First-principles data

| Compound | Space group | Functional | Result |
|---|---|---|---|
| Fe4Pt5Al | P4/mmm | r²SCAN | ε_1 at 633 nm 0.37; imaginary relative permittivity (2nk) at 633 nm 25 |
| LiTl2MnBr6 | P21/c | r2SCAN+U+rVV10 | electric field gradient V_zz at Li -0.139 ×10²¹ V/m²; quadrupole asymmetry parameter for lithium 0.09; unsigned quadrupole coupling constant (QCC) of Li 0.134 MHz; maximum lithium nuclear quadrupole resonance (NQR) frequency 0.067 MHz; electric field gradient V_zz at Tl 4.74 ×10²¹ V/m²; quadrupole asymmetry parameter for thallium 0.11 |
| Y2MnPt3Ge4 | P-4m2 | r²SCAN | slope of ln(magnetic moment) vs. ln(volume) 0.62; hydrostatic bulk modulus 128 GPa |
| Ba2SiSe2S2 | P21/m | r2SCAN+rVV10 | average net Bader charge per Ba atom 1.50 e; average net Bader charge per Si atom 2.49 e; average net Bader charge per Se atom -1.30 e; average net Bader charge per S atom -1.45 e |
| Sr7CaMn5Ti3O24 | Cm | r2SCAN+U | m_e* along a 0.29 mₑ; conduction-band effective mass along b 0.31 mₑ |
| Ba2Ta2O7 | C2/m | r²SCAN | slope of E_g versus pressure 13.7 meV/GPa; calculated derivative of the band gap with respect to ln V -0.71 eV; calculated dE_g^dir/d ln V -0.76 eV; hydrostatic bulk modulus 52.3 GPa |
| BAsSe4 | I-4 | r2SCAN+rVV10 | electron effective mass 0.62 mₑ |
| K5CuPoO2 | P4/mmm | r2SCAN+rVV10 | electron effective mass 0.94 mₑ |
| CsMnRhCl6 | P312 | r2SCAN+U+rVV10 | first-neighbor distance r(Rh–Cl) 2.35 Å; first-neighbor distance r(Mn–Cl) 2.53 Å; first-neighbor distance r(Cs–Cl) 3.41 Å |
| Nb9O21(PO4) | C2 | r²SCAN | 46 component of the elastic stiffness tensor in Voigt notation 0.0 GPa |
| Rb2PdSe16 | P-4b2 | r2SCAN+rVV10 | mean atomic volume 29.1 Å³/atom |
| NaAg2GaF8 | C2/m | HSE | calculated bandgap 2.84 eV |
| Ba2Pd4GaSn3 | P-4m2 | r²SCAN | ρ 7.85 g/cc |
| LiAg2VSe4 | I-42m | r2SCAN + SOC | valence-band spin splitting 35 meV; coefficient α of the SOC-induced valence-band spin splitting 0.41 eV Å; SOC-induced conduction-band spin splitting 0.00 meV |
| Tl3MgNi2F9 | P-3m1 | r2SCAN+U | electron effective mass 1.80 mₑ |
| BaBe2(BO3)2 | Fddd | r²SCAN | mean Bader atomic volume of barium 23.9 Å3; mean Bader atomic volume of beryllium 1.4 Å3; mean Bader atomic volume of boron 1.5 Å3; mean Bader atomic volume of oxygen 15.0 Å3 |